[HSE06 at r2SCAN's lattice] wurtzite ZnO [P63mc], N on O's site next to interstitial Zn, charge +1, C1 symmetry: interatomic distance d_N–Zn from the defect N, averaged over 3 adjacent Zn atoms = 1.957 Å